Computed values

compound  symmetry  theory  result
orthorhombic InCrO₄  Cmcm  r2SCAN+U  root-mean-square displacement of indium atoms along a at 298 K 0.085 Å; rms displacement u_rms of In along [010] at T = 298 K 0.090 Å; root mean square atomic displacement (In, ∥ c, 298 K) 0.067 Å; root-mean-square displacement of chromium atoms along a at 298 K 0.067 Å; rms displacement u_rms of Cr along [010] at T = 298 K 0.084 Å; root mean square atomic displacement (Cr, ∥ c, 298 K) 0.075 Å
monoclinic HfV₂O₆  C2/m  r2SCAN+U  root-mean-square displacement of oxygen atoms along a at 298 K 0.100 Å; rms displacement u_rms of O along [010] at T = 298 K 0.091 Å; root mean square atomic displacement (O, ∥ c, 298 K) 0.091 Å
rhombohedral Ba₃SrRhO₆  R-3c  r2SCAN meta-GGA  root mean square atomic displacement (Ba, ∥ c, 298 K) 0.084 Å; √⟨u_⊥c²⟩ of Ba at 298 K 0.083 Å; root mean square atomic displacement (Sr, ∥ c, 298 K) 0.068 Å; √⟨u_⊥c²⟩ of Sr at 298 K 0.084 Å; root mean square atomic displacement (Rh, ∥ c, 298 K) 0.060 Å; √⟨u_⊥c²⟩ of Rh at 298 K 0.064 Å
orthorhombic RbCuHfSe₂S  Cmcm  r2SCAN meta-GGA  root-mean-square displacement of rubidium atoms along a at 298 K 0.134 Å; rms displacement u_rms of Rb along [010] at T = 298 K 0.132 Å; root mean square atomic displacement (Rb, ∥ c, 298 K) 0.136 Å; root-mean-square displacement of copper atoms along a at 298 K 0.130 Å; rms displacement u_rms of Cu along [010] at T = 298 K 0.125 Å; root mean square atomic displacement (Cu, ∥ c, 298 K) 0.107 Å
tetragonal MgPt₅As  P4/mmm  r2SCAN meta-GGA  root mean square atomic displacement (Mg, ∥ c, 298 K) 0.084 Å; √⟨u_⊥c²⟩ of Mg at 298 K 0.083 Å; root mean square atomic displacement (Pt, ∥ c, 298 K) 0.073 Å; √⟨u_⊥c²⟩ of Pt at 298 K 0.069 Å; root mean square atomic displacement (As, ∥ c, 298 K) 0.066 Å; √⟨u_⊥c²⟩ of As at 298 K 0.073 Å
triclinic C₁₆H₁₀CdN₆S₂  P-1  r2SCAN+rVV10  root-mean-square displacement of nitrogen atoms along a at 298 K 0.142 Å; rms displacement u_rms of N along [010] at T = 298 K 0.180 Å; root mean square atomic displacement (N, ∥ c, 298 K) 0.147 Å; root-mean-square displacement of hydrogen atoms along a at 298 K 0.201 Å; rms displacement u_rms of H along [010] at T = 298 K 0.243 Å; root mean square atomic displacement (H, ∥ c, 298 K) 0.168 Å
monoclinic K₂LaBiTe₄  P2/m  r2SCAN+rVV10  root-mean-square displacement of bismuth atoms along a at 298 K 0.120 Å; rms displacement u_rms of Bi along [010] at T = 298 K 0.123 Å; root mean square atomic displacement (Bi, ∥ c, 298 K) 0.133 Å; root-mean-square displacement of tellurium atoms along a at 298 K 0.116 Å; rms displacement u_rms of Te along [010] at T = 298 K 0.111 Å; root mean square atomic displacement (Te, ∥ c, 298 K) 0.116 Å
α-Co₂SiO₄  -  r2SCAN+U  root-mean-square displacement of cobalt atoms along a at 298 K 0.077 Å; rms displacement u_rms of Co along [010] at T = 298 K 0.071 Å; root mean square atomic displacement (Co, ∥ c, 298 K) 0.069 Å; root-mean-square displacement of silicon atoms along a at 298 K 0.067 Å; rms displacement u_rms of Si along [010] at T = 298 K 0.066 Å; root mean square atomic displacement (Si, ∥ c, 298 K) 0.056 Å